DFT results

(010) ordered In0.5Ga0.5N surface (Pmc21, no. 26), film 17.7 angstroms in thickness | PBEsol+D3(BJ) (remark: doubtful: it includes the strain energy of another functional's geometry) | surface energy 1.9 J/m²